Computed values

AlVF6 (R-3)
functional: r2SCAN+U
average spin moment per V atom including induced moments: 2 Bohr magnetons